Computed values

* cubic Al1 Ni1 Ti1 W1 (F-43m): GGA-PBEsol cell volume per atom 14.0 Å³ per atom
* monoclinic Ga3 In2 P4 Sb1 (Cm): N12 directional harmonic mean hole mass ⟨1/mh*⟩⁻¹ 0.163 m_e, excess enthalpy over a mechanical mixture of Cm In₅P₄Sb and Cm Ga₅P₄Sb 6.650 meV atom⁻¹
* trigonal O6 Se1 Sr1 Zr1 (P312): GGA-PBEsol directional harmonic mean hole mass ⟨1/mh*⟩⁻¹ 4.786 m_e, Hill shear modulus 43.50 GPa, Young's modulus E in the Hill approximation 113.8 GPa, single-crystal elastic constant C11 219.2 GPa, single-crystal elastic constant C12 118.1 GPa
* hexagonal As1 Au2 P1 Sr2 (P-6m2): GGA-PBEsol (remark: without LO-TO splitting) highest Γ-point phonon frequency 198 cm⁻¹
* rhombohedral Cs1 La1 S1 Te1 (R3m): r²SCAN unit-cell parameter a 4.529 angstrom, cell length c 25.64 angstrom, density 4.720 g/cm3, mean NN distance 3.199 angstrom
* ScHfIrRh (F-43m): HSE average DOS within approximately ±0.2 eV of the Fermi level 0.547 states/eV per atom, avg. Fermi velocity vF 5.835 10⁵ m/s
* Al2O3 (R3m), +1.2% biaxial strain in the (10-10) plane: PET-MAD-S 1.6+D3(BJ) (machine-learned potential) E_strain 2.877 meV atom⁻¹, average in-plane stress (tensile positive) 4.246 GPa
* tetragonal Hf1 O4 Sn1 (I-4m2): GGA-PBEsol cell volume per atom 13.9 Å³ per atom
* orthorhombic Co2 Mo1 (Immm), (001) biaxial strain, ε = +3%: GGA-PBEsol average DOS within approximately ±0.2 eV of the Fermi level 1.337 states/eV per atom, avg. Fermi velocity vF 2.724 10⁵ m/s, spin polarization near EF -41.07 %, maximum site-projected spin moment 0.729 μ_B, E_strain 30.38 meV atom⁻¹, average in-plane stress (tensile positive) 13.12 GPa
* LaPtSbO6 (P312): GGA-PBEsol heat of formation -1.83 eV per atom
* orthorhombic Se4 Sn1 Sr3 (Cmmm): GGA-PBEsol low-frequency dielectric constant 23.0
* tetragonal Ba4 P1 Si1 (P4/mmm): GGA-PBEsol compression modulus 28 GPa
* cubic As1 Ba1 Hg1 Rb1 (F-43m): GGA-PBEsol effective mass of electrons 0.16 m_e
* tetragonal strontium disilicide: r²SCAN phonon-limited basal-plane resistivity at 300 K 26.62 uOhm cm, phonon resistivity ρph parallel to c at T = 300 K 52.44 uOhm cm, e-ph coupling constant 0.387, electronic mean free path at T = 300 K 8.080 nm
* monoclinic Au1 In1 Pd4 (C2/m): r2SCAN+SOC cell volume per atom 16.0 Å³ per atom
* SnReS3Se (P3m1): vdW-DF2 average DOS within approximately ±0.2 eV of the Fermi level 0.455 states/eV per atom